DFT results

| crystal | space group | system | functional | remark | result |
|---|---|---|---|---|---|
| amorphous In-Ga-Zn oxide (In:Ga:Zn = 5:1:3) | - | O atom (bonded to 1 In and 2 Zn; to 2 In and 2 Zn without the defect; 3.71 Å from the defect) at interstitial H (charge +1; as a hydroxyl; nearest metals Zn at 2.3 Å, Zn at 2.6 Å, In at 2.6 Å, In at 2.6 Å and Ga at 2.8 Å) | HSE06 on r²SCAN geometries | such values missed their lab check; a learned potential made the glass | ¹⁷O C_Q -4.06 MHz |
| gas-phase dissociative ionization e⁻ + Ti(OtBu)2 → Ti(OtBu)⁺ (rearranged) + OtBu + 2 e⁻ | - | - | r²SCAN-D4//ωB97X-D3(BJ) | not checked against measurements | thermochemical threshold at 0 K 11.02 eV |
| Si(111), with one H on each top Si atom | - | etch step (*Si)2SiCl2 → the surface without it + SiCl2(g) (SiCl2 leaving; once the site has reacted with 1 HCl), 1.15 nm² cell | HSE06-D3(BJ)//r²SCAN+rVV10 | not checked against measurements | energy of reaction to the adsorbed products, desorption energy not included 2.75 eV |
| additional molybdenum atom in the amorphous MoN matrix | - | relaxed from the largest voids, mean over sites | PBEsol on r²SCAN geometries | the same calculation in r2SCAN missed its lab check; a learned potential made the glass; some hops don't start from their lowest state; single hops understate the barrier to diffusion | smallest single-jump activation barrier 1.22 eV; transition-state solution energy for the easiest hop, relative to bulk molybdenum 1.24 eV |
| B1-phase GaN with Ti occupying 18.8% of the cation sites and 6.25% of the cation sites vacant for charge compensation | - | stress-free, one quasi-random Ga36Ti9N48 cell | HSE06 on r²SCAN+rVV10 geometries | this method missed its lab check | theoretical VBM–CBM gap (counting any defect levels) 2.38 eV |
| amorphous In_1Ga_1O_x | - | - | HSE06 | a learned potential made the glass | share of the highest filled state on In 3 %; share of the highest filled state on Ga 2 %; share of the highest filled state on O 95 % |
| homogeneous gas-phase protolytic reaction between MoOCl3 and HI producing MoOCl2I and HCl | - | - | ωB97M-V//ωB97X-D3(BJ) | this method missed its lab check on activation energies | enthalpic barrier at 298 K from infinitely separated reactants along the doublet reaction path -1.7 kJ/mol |
| a free-standing (101) film of 8 cation layers cut from polar orthorhombic (Pca21) Hf0.5Zr0.5O2 | - | polar axis c, Hf and Zr in alternate planes, with 2 × (OH⁻ added on the positive face and H⁺ added on the negative face) per 37 Å² cell | r²SCAN+rVV10 | not checked against measurements; it may have no barrier to the lower form; sensitive to the arrangement of H; only metastable | vacuum level on the side the polarization points toward minus that on the opposite side 0.56 eV; ionisation energy change ΔIE from the bare film (bulk band-edge reference, two-face average) -1.08 eV |
| one Zn atom on free-standing monolayer 1H-MoSe2 with one Se vacancy in the upper face | - | - | r²SCAN+rVV10 | not checked against measurements | penetration barrier from above, relative to the landing site 3.86 eV; permeation barrier through the sheet from the lower side, relative to the adsorption site where the atom lands 2.72 eV |
| 12.5 cat.% W-doped tetragonal Hf0.5Zr0.5O2 (P42/nmc) with compensating vacancies on 6.25% of cation sites | - | stress-free, one quasi-random Zr14Hf12W4O64 cell | r²SCAN+rVV10 | the tetragonal cell is distorted, and is tetragonal only on average | average transverse effective charge Z*T of W 6.60 e; average transverse effective charge Z*T of Hf 5.33 e; average transverse effective charge Z*T of Zr 5.39 e; average transverse effective charge Z*T of O -2.59 e |
| dissociation of adsorbed MoOI into adsorbed MoI and O on Mo(110) | - | - | harmonic transition-state theory on r²SCAN+rVV10//rev-vdW-DF2 | the same calculation in rev-vdW-DF2 missed its lab check on barriers | log10 k_fwd (s⁻¹) at 200 °C 8.3; log10 k_fwd (s⁻¹) at 300 °C 9.0; log10 k_fwd (s⁻¹) at 400 °C 9.6; log10 of the reverse rate constant in s⁻¹ at 300 °C, per site at unit coverages 8.0 |
| clean AlN(10-10) surface | - | recoil ejection of N from the surface, kick 50° from the outward normal at a random open azimuth to the N atom, which has 3 N-Al bonds to the surface and is outermost, 0.93 nm² cell at 0 K, one trajectory after a recoil of 10.58 eV | r²SCAN molecular dynamics | - | change in potential energy ΔU at t = 88.5 fs 9.29 eV |
| Al at the Ru/TiN coincidence phase boundary, (0001) plane of Ru against the Ti-terminated (111) plane of TiN | - | substituting on the most open Ru site, one solute atom per 1.01 nm², matched at 16:13 surface cells, rotated by 13.9°, TiN strained by 0.3% and 0.3% | r²SCAN | not checked against measurements; an idealized interface, with no sites tried inside the TiN | solute binding energy relative to a substitutional site in bulk Ru, negative if bound -0.20 eV |
| single B_Al defect 1.1 Å beneath the Al-terminated Al3Ti(110) surface | - | B relaxes off the site | rev-vdW-DF2 | - | Δz of B from the topmost clean-surface atoms (positive outward) -1.49 angstrom; B displacement from the ideal lattice site 0.89 angstrom; d_min(B–Al) 2.30 angstrom; d_min(B–Ti) 2.49 angstrom; partial charge on B from Bader analysis -2.21 e; maximum host-atom displacement 0.17 angstrom |
| amorphous 1:1:4 indium-gallium-zinc oxide | - | Zn atom (neighbours O at 1.96, 1.97 and 2.08 Å; H at 1.65 Å; nearest metal Zn at 2.87 Å; 1.65 Å from the defect) at interstitial H (charge -1; as H on metal; nearest metals Zn at 1.7 Å, In at 2.0 Å, Zn at 2.4 Å, Zn at 3.1 Å and Ga at 3.3 Å) | HSE06 on r²SCAN geometries | such values missed their lab check; a learned potential made the glass; usually not the lowest form at this charge; the sign means little, as η is near 1 | electric quadrupole interaction constant C_Q(⁶⁷Zn) 22.5 MHz; quadrupolar asymmetry parameter ηQ 0.93 |
| gaseous SiF4(NMe3) | - | name: tetrafluoro(trimethylamine)silicon | ωB97M-V//ωB97X-D3(BJ) | - | E_cation(relaxed, weakly bound fragments) − E_cation(neutral geometry) -2.92 eV |
| gas-phase reaction Ru(CH2CHCHCH2)(CO)3 → Ru(CH2CHCHCH2)(CO)2 + CO | - | - | a collision-limit estimate on ωB97M(2)//PBE0-D3(BJ) with Lindemann falloff | not checked against measurements | lg(k_upper / s⁻¹) at 300 °C, 100 Pa of N2 2.5 |
| S_Al substitutional defect at the (112) symmetric [1-10]-tilt grain boundary in θ-CuAl2 | - | most stable site, one solute atom per 0.83 nm² | r²SCAN | - | solute-to-nearest-Al distance for the S solute 2.24 angstrom; solute-to-nearest-Cu distance for the S solute 2.46 angstrom; Voronoi volume of the S solute 16.0 Å3 |
| GaMe3 adsorbed on hydroxylated bixbyite In2O3(111), with 3.4 bridging OH per nm² | - | coverage 0.56 per nm², intact | ωB97M-V//r²SCAN+rVV10 | not checked against measurements; at best metastable, as a reacted form is lower in r2SCAN+rVV10 | adsorbate binding energy Eb (more negative = stronger binding) -1.54 eV |
| AlN:Ca,Si (12.5 and 12.5 cat%, respectively), layered hexagonal structure with the layers fixed flat | - | stress-free, one quasi-random Al36Ca6Si6N48 cell | GGA-PBEsol | not checked against measurements | unit-cell dimension a 3.368 angstrom; c 4.222 angstrom |
| Al(C2H5)I adsorbed on Al-terminated γ-TiAl(110) | - | - | rev-vdW-DF2 | some starts fell apart, so it may be short-lived | Al–I bond length in the adsorbate 2.92 angstrom |
| low-density amorphous InGaZnO4 (5.24 g/cm³) | - | In atom (with a share of the trapped electrons; neighbours O at 2.09, 2.19, 2.21 and 2.57 Å; nearest metal In at 2.74 Å; 1.56 Å from the defect) at an O vacancy holding one H (charge -1; as H on metal; the missing O was bonded to 2 In and 1 Ga; nearest metals In at 1.6 Å, In at 2.0 Å, In at 2.9 Å, In at 3.5 Å and Ga at 3.5 Å) | HSE06 ΔSCF on r²SCAN geometries | not checked against measurements; a learned potential made the glass; metals trap two of the electrons, and in HSE06 such forms are almost never as stable as charge +1; without the cell's charged background, about 0.2 eV higher per unit of positive charge | ΔEB(In 3d) with respect to the pristine-film In average -0.29 eV |
| gas-phase electron-impact dissociative ionization SiH2(CF3) + e⁻ → H⁺ + SiH(CF3) + 2e⁻ | - | - | B2GP-PLYP-D3(BJ)//ωB97X-D3(BJ) | not checked against measurements | thermochemical threshold at 0 K 16.41 eV |
| aluminum (Al) | Fm-3m | substitutional Ru impurity (Ru_Al) | RPBE | the same calculation in PBEsol missed its lab check | elastic dipole P, with Pij = P δij (positive for expansion of the host) -4.9 eV |
| amorphous Si3N4 with 4.3 NH2 and 4.3 NH per nm² | - | etch step (*N)3Si(NH2) + HCl(g) → (*N)3SiCl + NH3(g) (HCl replacing NH2), at the Si that starts bonded to N at 1.72, N at 1.75, N at 1.77 and N at 1.77 Å, whose 1.72 Å bond breaks, 1.16 nm² cell | HSE06-D3(BJ)//r²SCAN+rVV10 | one patch of a glass that a learned potential made; one site of one small amorphous model; the saddle covers only a later part of the step; the surface is metastable, as it has a lower form | theoretical band gap of the thin slab at the transition state, including surface states 4.22 eV |
| Nb adatom on the Al-terminated (101) surface of tetragonal Al3Nb (Strukturbericht D0_22) | - | ideal cut, lowest-energy termination | RPBE | the same calculation in r2SCAN missed its lab check on pure metals' adatoms; its lowest form is Nb on Al's site plus Al adatom; a lower path may exist; this ideal face wouldn't be stable in equilibrium | migration energy barrier transverse to [010] 2.11 eV; E_f + Em, diffusion ⊥ [010], stoichiometric, 300 °C 2.79 eV; saddle-point energy Esp for jumps transverse to [010], measured from the unreconstructed defect 1.22 eV |
| anatase TiO2 with 1 Ba for Ti and 2 interstitial H in 8 formula units | - | lowest arrangement found, stress-free | HSE06 on r²SCAN+rVV10 geometries | the same calculation in r2SCAN+rVV10 missed its lab check; the rutile cell is partly reconstructed; these methods wrongly put other TiO2 phases below rutile | total-energy difference (this phase minus rutile) -120.7 meV per formula unit |
| polar orthorhombic (Pca21) Hf0.5Zr0.5O2 with Ba on 9.38% of the cation sites and compensating vacancies on 4.69% of the O sites | - | stress-free, one quasi-random Zr15Hf14Ba3O61 cell | r²SCAN+rVV10 | a more distorted form of the stress-free polar phase is lower | volume/cation 34.76 Å3; average polar anion displacement relative to the fluorite structure 0.263 angstrom |
| amorphous 1:3:2 indium-gallium-zinc oxide | - | O atom (bonded to 1 In, 1 Ga and 2 Zn; 2.90 Å from the defect) at an O vacancy (charge 0; the missing O was bonded to 1 In, 1 Ga and 1 Zn; nearest metals Zn at 1.5 Å, Ga at 1.6 Å, In at 2.5 Å, Ga at 3.1 Å and Ga at 3.1 Å) | r²SCAN | not checked against measurements; a learned potential made the glass; with the core hole its sign may differ | initial-state O 1s binding energy relative to the average for oxygen in the defect-free film 0.23 eV; O 1s binding energy shift in the initial-state approximation, relative to the same atom without the defect -0.22 eV |
| clean wurtzite ZnO(10-10) surface | - | reaction Zn* + 2 HCl(g) + 2 PEt3(g) → Zn vacancy holding 2 H + ZnCl2(PEt3)2(g) at a top Zn atom (originally bonded to 3 O), 1.34 nm² cell | ωB97M-V//r²SCAN+rVV10 | not checked against measurements | ΔE_rxn per atom removed (overall reaction) -3.51 eV |
| bare TiSi2 (001) substrate (C54 phase) | - | F atom (bonded to Si and Ti of the surface; one of 2 alike) of reacted octafluorocyclobutane (split into F (on Ti), C4F5 (on Ti) and 2 × F (on Si and Ti)), coverage 0.64 per nm² | PBEsol ΔSCF on r²SCAN+rVV10 geometries | not checked against measurements; the thin slab distorts; the surface is metastable, as it has a lower form; other products may be lower | F 1s binding energy shift relative to F bonded to C in gas-phase C4F8 (work function of the adsorbate-free surface added) -5.65 eV |
| dissociative attachment reaction e⁻ + [CuCl]2(g) → CuCl⁻(g) + CuCl(g) | - | - | r²SCAN-D4//ωB97X-D3(BJ) | not checked against measurements | thermochemical threshold at 0 K 0.81 eV |